First-principles data

- orthorhombic MgHgS₂ (Pmc2₁), neutral S monovacancy (site 2 of 2), pure-element reservoirs, 32-atom supercell: DFT-PBEsol E_f 2.2 eV
- tetragonal Hf₂SnSb₃ (P4̄m2), neutral interstitial C atom, pure-element reservoirs, 24-atom supercell: OFR2 (remark: doubtful: it includes the strain energy of another functional's geometry) E_f 1.2 eV